CdGa$_{2}$Se$_{4}$ [#82], cell parameters taken from CdGa$_{2}$S$_{4}$ by AM05 → computed electronic band gap 1.6 eV; vs experimental value: unstrained CdGa2Se4 (defect chalcopyrite, I-4): band gap 2.43 eV (298 K)
ordered AlAs$_{0.5}$P$_{0.5}$ [#156] by HSE06 → computed electronic band gap 2.3 eV
SbTaCl$_{8}$ [#65] by PBE+D3(BJ) → computed electronic band gap 1.1 eV
GeSb$_{2}$SeTe$_{3}$, 2D sheet, +2% equibiaxial in-plane strain by HSE06@PBE → computed electronic band gap 1.0 eV